First-principles data

compound & symmetry & theory & 450 nm reflectance [%] & 550 nm reflectance [%] & 633 nm reflectance [%] & 650 nm reflectance [%] \\
\hline
Sc2CoPt & No. 123 & r2SCAN & 46 & 39 & 45 & 47 \\
PdAuZn & I4mm & r2SCAN & 55 & 63 & 73 & 75 \\
Ti4CoRh3 & No. 123 & r2SCAN & 48 & 45 & 47 & 48 \\
CaAg2 & No. 63 & r2SCAN & 71 & 76 & 77 & 77 \\